PBEsol on HSE06 geometries run on h-BN (P63/mmc), C on N's site next to a vacancy of N, at the measured lattice, charge +1, spin 1/2, about Cs symmetry, nucleus: N with 3 B at 1.44 to 1.45 Å, 2.58 Å from the atom with the most spin finished: isotropic hyperfine parameter A_iso of ¹⁴N = 0.34 MHz, ¹⁴N dipolar HFCC A_dip (A∥ = A_iso + 2A_dip) = 1.63 MHz, ¹⁴N nuclear quadrupole coupling constant = -0.37 MHz, Voronoi atomic spin population ρ = 0.032 electrons
PBEsol on HSE06 geometries run on wurtzite aluminum nitride, substitutional Ta on the Al site, charge 0, spin 1, about C3v symmetry, nucleus: N with 4 Al at 1.92 to 1.97 Å and 1 Ta at 2.65 Å, 2.65 Å from the atom with the most spin finished: isotropic hyperfine parameter A_iso of ¹⁴N = -0.54 MHz, ¹⁴N dipolar HFCC A_dip (A∥ = A_iso + 2A_dip) = -0.39 MHz, ¹⁴N nuclear quadrupole coupling constant = 1.01 MHz, Voronoi atomic spin population ρ = 0.045 electrons
PBEsol on HSE06 geometries run on alpha-gallium(III) nitride, complex of substitutional Sc on the Ga site and interstitial F, charge 0, spin 1/2, about Cs symmetry, nucleus: N with 3 Ga at 1.89 to 1.95 Å and 1 F at 2.17 Å, with the most spin (remark: this charge is never the stable one) finished: isotropic hyperfine parameter A_iso of ¹⁴N = 24.5 MHz, ¹⁴N dipolar HFCC A_dip (A∥ = A_iso + 2A_dip) = 33.9 MHz, ¹⁴N nuclear quadrupole coupling constant = 3.19 MHz, Voronoi atomic spin population ρ = 0.706 electrons